DFT results

- TePI [P3m1], on the lattice of TeAsI: HSE06+D3(BJ) calculated direct gap Eg,dir 1.380 eV
- YScCu2O4 [P-3m1]: HSE calculated direct gap Eg,dir 3.861 eV
- LaAlPAs [Cc], on the lattice of InAlPAs: HSE calculated direct gap Eg,dir 1.222 eV
- CaSiAs2 [I-42d]: PBE0 calculated direct gap Eg,dir 2.746 eV
- BrClH2K4 [P2/m], +1.5% biaxial strain in the (001) plane: WC calculated direct gap Eg,dir 3.532 eV
- Ag2BiGaS4 [I-4]: HSE calculated direct gap Eg,dir 2.473 eV
- AgO2Sc [P6_3/mmc], at 12 GPa: HSE calculated direct gap Eg,dir 4.095 eV
- 2H-CSi [P6_3mc], +6.75% shear strain between [11-20] and [1-100]: DD-RSH-CAM calculated direct gap Eg,dir 5.103 eV; vs lab value: unstrained CSi (cubic, F-43m): smallest direct gap = 6.0 eV (300 K)
- AuBaPSr [F-43m]: HSE calculated direct gap Eg,dir 1.350 eV, hole effective mass (harmonic mean over directions) 0.243 m_0, Hill shear modulus 23.69 GPa, modulus of elasticity (Hill average) 60.06 GPa, elastic tensor component C11 94.72 GPa, elastic tensor component C12 17.21 GPa
- ordered Hf0.25Zr0.25Ti0.5S2 [P3m1], -3% uniaxial strain along [11-20]: revTPSS calculated direct gap Eg,dir 0.380 eV
- GeS2Sb2Te2 [R3m], +3.6% shear strain between [11-20] and [0001]: rMGGAC (remark: doubtful: the gap is so narrow that the bands may be crossed or inverted) calculated direct gap Eg,dir 0.136 eV
- KMg4Sb3 [R-3m]: HSE calculated direct gap Eg,dir 1.356 eV
- ordered Sc0.25In0.5Al0.25N [Amm2], at 5 GPa: r²SCANh calculated direct gap Eg,dir 2.457 eV
- AlLuMgO4 [Imma], +1% uniaxial strain along [010]: r²SCAN calculated direct gap Eg,dir 3.737 eV
- calcite CCaO3 [R-3c], at 16 GPa: HSE calculated direct gap Eg,dir 7.430 eV
- HgCl [I4/mmm]: rev-vdW-DF2 calculated direct gap Eg,dir 2.837 eV